First-principles data

Crystal & Space group & Theory & Calculated band gap [eV] \\
\hline
Sn3Te2I2 & C2/m, no. 12 & DFT-HSE06 & 0.98 \\
AlVTi2C2 & P3m1, no. 156 & rMS-RPBEl & 0.00 \\